Computed values

At the r²SCAN level, LiCrSe2 (R-3m) shows a volume per atom of 18.5 Å³/atom.
According to vdW-DF3-opt2, Ga2NP (R3m) (at 8 GPa) has a volume per atom of 14.8 Å³/atom.
At the GGA-PBEsol level, Al2InAs3 (Cmc21) (-0.75% uniaxial strain along [001]) shows a volume per atom of 24.4 Å³/atom.
At the rev-vdW-DF2 level, I2Br (C2) (-1% uniaxial strain along [100]) shows a volume per atom of 38.9 Å³/atom.